First-principles data

spin-polarised G₀W₀@HSE06 gives CdFeF$_{4}$ in C2/c, No. 15 (start: HSE06) an onset of empty d states above E$_{C}$ in HSE06-based G0W0 of 2.60 eV.

spin-polarised G₀W₀@HSE06 gives InCrO3 in R-3 (start: HSE06) an onset of empty d states above E$_{C}$ in HSE06-based G0W0 of 0.68 eV.

spin-polarised G₀W₀@HSE06 predicts that BeMnF$_{4}$ in I4$_{1}$/a, No. 88 (start: HSE06) has an onset of empty d states above E$_{C}$ in HSE06-based G0W0 of 1.98 eV.

spin-polarised G₀W₀@HSE06 predicts that Ni$_{5}$O$_{6}$ in C2/m, No. 12 has an onset of empty d states above E$_{C}$ in HSE06-based G0W0 of 0.00 eV.

spin-polarised G₀W₀@HSE06 predicts that CrO in P4$_{2}$/mmc, No. 131 (start: HSE06) has an onset of empty d states above E$_{C}$ in HSE06-based G0W0 of 0.24 eV.

spin-polarised G₀W₀@HSE06 gives O3-KCrS$_{2}$ an onset of empty d states above E$_{C}$ in HSE06-based G0W0 of 0.00 eV.

spin-polarised G₀W₀@HSE06 gives LiV3O6 in P1 an onset of empty d states above E$_{C}$ in HSE06-based G0W0 of 0.00 eV.

spin-polarised G₀W₀@HSE06 gives FeF$_{2}$ in C2/m, No. 12 (start: HSE06) an onset of empty d states above E$_{C}$ in HSE06-based G0W0 of 1.67 eV.